Calculated properties

Compound; Space group; Case; Theory; Remark; Result
defect chalcopyrite Al2Se4Zn; -; neutral Zn-site vacancy (V(Zn)), supercell of 35 atoms; DFT-LDA; -; "net spin moment of the cell 1.986 μB; largest spin moment on one atom 0.364 μB"
Cd5HgS3Te3; P3m1, trigonal; Bi at the Te position (Bi(Te)) (site 2 of 3), substituted fraction x = 1/9; GGA-PBE; doubtful: the moment doesn't fit the electron count, so bands are partly filled on this k-mesh; "net spin moment of the cell 0.687 μB; largest spin moment on one atom 0.265 μB"
α-Bi2O5Se; Aem2, orthorhombic; neutral Bi-site vacancy (V(Bi)) (site 2 of 3), supercell of 32 atoms; rVV10; -; "net spin moment of the cell 1 μB; largest spin moment on one atom 0.527 μB"
GeP2Zn; P-4m2, tetragonal; neutral Zn-site vacancy (V(Zn)), supercell of 32 atoms; GGA-PBEsol; doubtful; "net spin moment of the cell 0.272 μB; largest spin moment on one atom 0.021 μB"
GaIn2N3; P3m1, trigonal; Mg at the In position (Mg(In)) (site 2 of 2), doped with 25% magnesium; DFT-LDA; doubtful; "net spin moment of the cell 0.011 μB; largest spin moment on one atom 0.008 μB"
AlAs3GaIn; P3m1, trigonal; neutral As-site vacancy (V(As)) (next to 3 Al and 1 In), supercell of 24 atoms; GGA-PBEsol; doubtful: the moment doesn't fit the electron count, so bands are partly filled on this k-mesh; "net spin moment of the cell 0.561 μB; largest spin moment on one atom 0.031 μB"
ReAg2Cl6; R-3; neutral Ag vacancy, 36-atom cell; r2SCAN+rVV10; not the ground state; "net spin moment of the cell 11 μB; largest spin moment on one atom 1.762 μB"
Al5PAs4; R3m; neutral Al vacancy (site 5 of 5), 30-atom cell; GGA-PBE; doubtful: the moment doesn't fit the electron count, so bands are partly filled on this k-mesh; "net spin moment of the cell 0.688 μB; largest spin moment on one atom 0.170 μB"
BaF6Sn; R-3, rhombohedral; In at the Sn position (In(Sn)), substituted fraction x = 1/4; PBE+D3; -; "net spin moment of the cell 1 μB; largest spin moment on one atom 0.107 μB"
r-BN; R3m, rhombohedral; neutral N-site vacancy (V(N)), supercell of 32 atoms; rev-vdW-DF2; doubtful; "net spin moment of the cell 0.484 μB; largest spin moment on one atom 0.045 μB"
Al2NiO4 spinel; -; Cu at the Ni position (Cu(Ni)), substituted fraction x = 1/4; r2SCAN meta-GGA; -; "net spin moment of the cell 7 μB; largest spin moment on one atom 1.665 μB"
HfSSe; -; neutral S vacancy in a sheet, under +2.4% of biaxial strain in its plane, 36-atom cell; GGA-PBEsol; doubtful: the moment doesn't fit the electron count, so bands are partly filled on this k-mesh; "net spin moment of the cell 0.923 μB; largest spin moment on one atom 0.058 μB"
LaNaO12Sr2Ti4; P-42m, tetragonal; neutral Na antisite on the Ti site (Na(Ti)), supercell of 40 atoms; PBEsol+U; -; "net spin moment of the cell 2.975 μB; largest spin moment on one atom 0.298 μB"
O4Sn3Zn; I4mm, tetragonal; Ga at the Zn position (Ga(Zn)), substituted fraction x = 1/4; PBE+D3(BJ); -; "net spin moment of the cell 1 μB; largest spin moment on one atom 0.109 μB"
antiperovskite Y3TlC; Pm-3m; neutral Y-on-Tl antisite, 40-atom cell; TPSS; -; "net spin moment of the cell 3.965 μB; largest spin moment on one atom 0.745 μB"
F3LiMn; R-3, rhombohedral; Pb at the Li position (Pb(Li)), substituted fraction x = 1/8; r2SCAN meta-GGA; -; "net spin moment of the cell 1 μB; largest spin moment on one atom 4.597 μB"
InGa3Al2N6; Cm; neutral Ga vacancy (site 3 of 3), 36-atom cell; r2SCAN meta-GGA; -; "net spin moment of the cell 3 μB; largest spin moment on one atom 0.530 μB"
ordered Sn0.5Ge2.5N4; R-3m, rhombohedral; C at the N position (C(N)) (next to 4 Ge), substituted fraction x = 1/16; r2SCAN meta-GGA; -; "net spin moment of the cell 1 μB; largest spin moment on one atom 0.330 μB"
shandite-type Co3InS2Sn; -; Bi at the Sn position (Bi(Sn)), substituted fraction x = 1/4; DFT-LDA; doubtful: the moment doesn't fit the electron count, so bands are partly filled on this k-mesh; "net spin moment of the cell 0.743 μB; largest spin moment on one atom 0.077 μB"
Co2CrSi; Fm-3m, cubic; Sn at the Si position (Sn(Si)), substituted fraction x = 1/8; AM05; doubtful: the smearing may have much effect on the result; net spin moment of the cell 32.13 μB
β-BiI; -; Te at the I position (Te(I)) (site 2 of 2), substituted fraction x = 1/12; r2SCAN+D3(BJ)-ATM; doubtful: the moment doesn't fit the electron count, so bands are partly filled on this k-mesh; "net spin moment of the cell 0.500 μB; largest spin moment on one atom 0.174 μB"
ordered Hg0.25Zn0.75S; P-4m2, tetragonal; Bi at the S position (Bi(S)) (next to 4 Zn), ε_biaxial = +1.2%, strain plane (001) in the ordered-cell basis, doping level 1/16; r2SCAN meta-GGA; doubtful; "net spin moment of the cell 0.332 μB; largest spin moment on one atom 0.061 μB"
cristobalite-type BO4P; -; neutral P-site vacancy (V(P)), supercell of 30 atoms; r2SCAN meta-GGA; -; "net spin moment of the cell 1 μB; largest spin moment on one atom 0.203 μB"
α-N4Si3; -; Ga at the Si position (Ga(Si)) (site 2 of 2), substituted fraction x = 1/12; PBE+D3(BJ); doubtful; "net spin moment of the cell 0.468 μB; largest spin moment on one atom 0.041 μB"
Sc2O3; R-3c; Pb substituting for Sc, 25% Pb; GGA-PBE; -; "net spin moment of the cell 0.968 μB; largest spin moment on one atom 0.169 μB"
Ge3N4; I-43d; neutral F interstitial, 28-atom cell; LAK; -; "net spin moment of the cell 1 μB; largest spin moment on one atom 0.109 μB"
ordered Ga0.5Al0.5P; R3m, rhombohedral; neutral Al antisite on the P site (Al(P)) (next to 3 Ga and 1 P), supercell of 28 atoms; r2SCAN+rVV10; -; "net spin moment of the cell 1.991 μB; largest spin moment on one atom 0.137 μB"
MnPS3; -; neutral Mn vacancy in a sheet, 30-atom cell; GGA-PBEsol; not the ground state; "net spin moment of the cell 23 μB; largest spin moment on one atom 4.103 μB"
AgCoO2; P63/mmc, hexagonal; Zn at the Co position (Zn(Co)), doped with 25% zinc; WC; doubtful; "net spin moment of the cell 0.982 μB; largest spin moment on one atom 0.297 μB"
AlPS4; I222, orthorhombic; I at the S position (I(S)), doped with 6.25% iodine; optB88-vdW; doubtful; "net spin moment of the cell 0.333 μB; largest spin moment on one atom 0.107 μB"
H4Li2Pd; I4/mmm, tetragonal; neutral Pd antisite on the Li site (Pd(Li)), supercell of 28 atoms; revTPSS; doubtful; "net spin moment of the cell 0.168 μB; largest spin moment on one atom 0.076 μB"
hexagonal GaS; -; neutral Ga-site vacancy (V(Ga)), supercell of 32 atoms; PBEsol+D3(BJ); -; "net spin moment of the cell 1 μB; largest spin moment on one atom 0.161 μB"